DFT results

monoclinic ordered CsI0.6Br0.4 [C2/m]
functional: r2SCAN+rVV10 shifted to the HSE06 gap
photon energy at which the direct absorption coefficient reaches 1 μm⁻¹: 5.02 eV
calculated onset energy in excess of the band gap E_g: 0.06 eV
photon energy at which the direct absorption coefficient reaches 10 μm⁻¹: 5.53 eV
α at 589 nm (direct transitions only): 0.00 per μm
theoretical maximum power conversion efficiency of a 0.5 μm thick solar cell from direct absorption: 0.0 %

YScPd6 [P4/mmm]
functional: r2SCAN
unscreened plasma frequency: 4.47 eV
Fermi-surface rms average of v_F: 5.08 ×10⁵ m/s
electrical resistivity times electron MFP: 14.9 ×10⁻¹⁶ Ω m²
smallest intraband plasma frequency: 4.40 eV
max. plasma freq.: 4.61 eV
ρ_0λ along the best axis: 14.2 ×10⁻¹⁶ Ω m²

tetragonal magnesium rhodium aluminum silicide (Mg2Rh5AlSi2) [P4/mbm]
functional: r2SCAN
Fermi-level DOS projected onto Rh 4d orbitals (per eV per Rh atom): 0.30
Fermi-level DOS projected onto Al 3p orbitals (per eV per Al atom): 0.17
Fermi-level DOS projected onto Si 3p orbitals (per eV per Si atom): 0.17

triclinic C12H10CoN4O6V2 [P-1]
functional: r2SCAN+rVV10
hull distance: 183 meV per atom
cohesive energy per atom: 5.34 eV atom⁻¹
D_calc: 2.17 g cm⁻³

tetragonal intermetallic CaPd12Bi3 [P4/mmm]
functional: r2SCAN
remark: metallic, and in good metals electrons carry most of the heat
B/G: 3.03
longitudinal sound velocity: 4.03 km s⁻¹
speed of sound (transverse waves): 1.93 km s⁻¹
Debye velocity: 2.17 km s⁻¹
Debye temperature θ_D: 251 K
minimum lattice thermal conductivity κ_min: 0.66 W/(m K)

monoclinic barium nickel phosphide (BaNiP) [P21/c]
functional: r2SCAN
average Bader charge of Ba: 1.25 e
average Bader charge of Ni: -0.16 e
average Bader charge of P: -1.09 e

monoclinic C15H17N3O2 [P21]
functional: r2SCAN+rVV10
number of 2p electrons per carbon atom in filled states: 2.7
centroid of the occupied C 2p PDOS (E_VBM = 0): -5.32 eV
number of 1s electrons per hydrogen atom in filled states: 0.7
centroid of the occupied H 1s PDOS (E_VBM = 0): -5.79 eV
number of 2p electrons per oxygen atom in filled states: 4.7
centroid of the occupied O 2p PDOS (E_VBM = 0): -3.52 eV

hexagonal intermetallic SrAg2Ga [P63/mmc]
functional: r2SCAN
imaginary dielectric function ε_2 (interband only) at 0.5 eV: 41
imaginary dielectric function ε_2 (interband only) at 0.75 eV: 19
imaginary dielectric function ε_2 (interband only) at 1 eV: 19
imaginary dielectric function ε_2 (interband only) at 1.25 eV: 14
imaginary dielectric function ε_2 (interband only) at 1.5 eV: 6.6
imaginary dielectric function ε_2 (interband only) at 2 eV: 5.2

orthorhombic intermetallic CaPdCd2 [Pnma]
functional: r2SCAN
Fermi-level DOS projected onto Ca 3d orbitals (per eV per Ca atom): 0.50
Fermi-level DOS projected onto Pd 4d orbitals (per eV per Pd atom): 0.15
Fermi-level DOS projected onto Cd 4d orbitals (per eV per Cd atom): 0.007

orthorhombic intermetallic CaYAg2Ga4 [Amm2]
functional: r2SCAN
unscreened plasma energy of the conduction electrons: 3.79 eV
minimum unscreened ħω_p over polarizations: 3.50 eV
lowest plasmon frequency: 13.36 eV
plasmonic quality factor −ε_1/ε_2 at 633 nm: 0.15
solar-weighted absorptance of an optically thick sample: 40 %
VLT (10 nm film): 24 %

CaAg(CO3)2 [C2/c]
functional: r2SCAN
calculated VBM–CBM gap: 0.31 eV

cubic magnesium indium sulfide [Fd-3m]
functional: r2SCAN
average Bader charge of Mg: 1.68 e
average Bader charge of In: 1.48 e
average Bader charge of S: -1.16 e

orthorhombic barium indium oxide (Ba4InO2) [Ima2]
functional: r2SCAN+rVV10
stiffness matrix element C44: 19.9 GPa
stiffness matrix element C55: 2.5 GPa
stiffness matrix element C66: 7.5 GPa

tetragonal intermetallic FeCuAl2 [P4/mmm]
functional: r2SCAN
reflection dip wavelength λ_dip: 490 nm
R at the reflectance dip: 45 %

triclinic intermetallic V3WAl [P-1]
functional: r2SCAN
ρλ along the worst axis: 26.4 ×10⁻¹⁶ Ω m²

Sc3MoRu4 [R-3m]
functional: r2SCAN
volume per atom: 15.8 A^3/atom

orthorhombic gadolinium yttrium oxide (GdY7O12) [I212121]
functional: r2SCAN
B/G: 2.27
longitudinal sound velocity: 6.61 km s⁻¹
speed of sound (transverse waves): 3.48 km s⁻¹
Debye velocity: 3.89 km s⁻¹
Debye temperature θ_D: 470 K
minimum lattice thermal conductivity κ_min: 1.2 W/(m K)

rhombohedral Y4GeS3 [R-3m]
functional: r2SCAN
absorption cross section per unit volume of a small sphere in water from 400 to 700 nm: 27 μm²/μm³
absorption cross section per unit volume of a small sphere in water from 700 to 1350 nm: 13 μm²/μm³

rhombohedral intermetallic Zr3Fe8Sn [R3m]
functional: r2SCAN
number of 4d electrons per zirconium atom in filled states: 3.2
centre of gravity of the occupied Zr 4d states with respect to the Fermi energy: -2.27 eV
number of 3d electrons per iron atom in filled states: 6.8
centre of gravity of the occupied Fe 3d states with respect to the Fermi energy: -2.43 eV
number of 5s electrons per tin atom in filled states: 1.4
centre of gravity of the occupied Sn 5s states with respect to the Fermi energy: -8.31 eV

orthorhombic intermetallic YScNiCu [Amm2]
functional: r2SCAN
imaginary dielectric function ε_2 (interband only) at 3 eV: 11
imaginary dielectric function ε_2 (interband only) at 5 eV: 6.1

tetragonal intermetallic Fe2VAl [P4/mmm]
functional: r2SCAN
E_form: -0.20 eV atom⁻¹

Ta3CuAl2C [Fd-3m]
functional: r2SCAN
number of 2p electrons per carbon atom in filled states: 3.3
centre of gravity of the occupied C 2p states with respect to the Fermi energy: -4.92 eV

tetragonal intermetallic PdCuGa2 [P4/mmm]
functional: r2SCAN
average Bader charge of Pd: -0.58 e
average Bader charge of Cu: -0.12 e
average Bader charge of Ga: 0.35 e

Ba3Mg2Ag2Au4 [P-3m1]
functional: r2SCAN
Fermi-level DOS projected onto Ba 5d orbitals (per eV per Ba atom): 0.41
Fermi-level DOS projected onto Ag 4d orbitals (per eV per Ag atom): 0.022
Fermi-level DOS projected onto Au 5d orbitals (per eV per Au atom): 0.028

orthorhombic neodymium molybdenum nitride (Nd2MoN4) [Fddd]
functional: r2SCAN shifted to the HSE06 gap
long-wavelength refractive index: 2.64
high-frequency relative permittivity: 6.96
n at 589 nm: 2.85
optical birefringence (λ → ∞): 0.165
birefringence at 589 nm: 0.198
photon energy at which the direct absorption coefficient reaches 1 μm⁻¹: 2.41 eV

LiMg2Ir [Fm-3m]
functional: r2SCAN
reflection dip wavelength λ_dip: 400 nm
R at the reflectance dip: 54 %

hexagonal intermetallic YNi2Al [P63/mmc]
functional: r2SCAN
stiffness matrix element C11: 198 GPa
stiffness matrix element C12: 85.5 GPa
stiffness matrix element C13: 55.4 GPa
stiffness matrix element C33: 127 GPa
stiffness matrix element C44: 36.9 GPa

Hf5Ge4 [P63/mcm]
functional: r2SCAN
real part of the dielectric function at 633 nm: 7.3
imaginary permittivity ε″ at 633 nm: 22

tetragonal intermetallic LaTiCo [P4/nmm]
functional: r2SCAN
distance between the nearest titanium and cobalt atoms: 2.47 Å
distance between the nearest lanthanum and cobalt atoms: 2.66 Å

cubic intermetallic Mg2ZrIr [F-43m]
functional: r2SCAN
modulus of rigidity: 38.5 GPa
Young's modulus (Y): 104 GPa
lateral contraction ratio ν: 0.35
D_calc: 7.75 g cm⁻³
bulk modulus (K): 117 GPa
universal anisotropic index: 0.61

orthorhombic hafnium titanium carbide (Hf2TiC3) [Pnma]
functional: r2SCAN
number of 5d electrons per hafnium atom in filled states: 2.8
number of 3d electrons per titanium atom in filled states: 2.6
centre of gravity of the occupied Ti 3d states with respect to the Fermi energy: -2.74 eV
number of 2p electrons per carbon atom in filled states: 3.3
centre of gravity of the occupied C 2p states with respect to the Fermi energy: -2.88 eV

Sc6Ge2BiSe3 [C2/m]
functional: r2SCAN
remark: metallic, and in good metals electrons carry most of the heat
B/G: 1.55
longitudinal sound velocity: 5.11 km s⁻¹
speed of sound (transverse waves): 3.01 km s⁻¹
Debye velocity: 3.33 km s⁻¹
Debye temperature θ_D: 355 K
minimum lattice thermal conductivity κ_min: 0.79 W/(m K)